formula; space group; system; theory; result
NaYTl₂Cl₆; R3̄, #148; (112̄0) facet, 3.8 Å thick film; SOGGA; computed smallest direct gap 3.092 eV
Mg₃ZrPd₄; P4/mmm, #123; -; DFT-r2SCAN; "lattice constant a 3.132 Å; lattice constant c 13.37 Å"
Ti₂NbMo₅; I4/mmm, #139; -; DFT-HSE06; density of states within about 0.4 eV of the Fermi level 0.853 states/eV per atom
Hf₂ZrC₂N; P3̄m1, #164; -; PET-OMat-S (machine-learned potential); volume 12.5 Å³/atom